Simulation summary

- LaYO3 (lanthanum yttriate) (Imma), (100) biaxial strain, ε = +2%: DFT-PBEsol directional harmonic mean hole mass ⟨1/mh*⟩⁻¹ 1.001 mₑ, total energy per atom referenced to zero strain 9.621 meV per atom, ⟨σ∥⟩ (tension positive) 5.161 GPa
- Ge1 Pb3 Se4 (C2/m): r2SCAN+rVV10 formation energy -0.4 eV per atom
- Ni7 Pt1 Sn8 (P-3m1), -0.75% axial strain in the [1-100] direction: HISS cell volume per atom 17 Å³/atom
- P2 Pt1 U1 (P4/nmm): PET-OMat-S (machine-learned potential) (remark: without LO-TO splitting) highest optical phonon frequency at Γ 331 cm^-1
- Pd2Co3Pt2Ni (I-4m2), +1.5% biaxial strain in the (100) plane: r2SCAN+rVV10 calculated band gap Eg 0.0 eV
- MnFe2Sn (P4/mmm): DFT-PBEsol N(E) within ~0.4 eV of EF 1.010 states/eV per atom, spin polarization near the Fermi level -2.38 %, largest local spin magnetic moment μ_spin 2.745 μB
- Cu2 V1 (Immm): PET-OMat-S (machine-learned potential) formation energy 0.1 eV per atom
- Li3 Mg1 Ru4 Zn4 (Cm): DFT (LDA) N(E) within ~0.4 eV of EF 0.513 states/eV per atom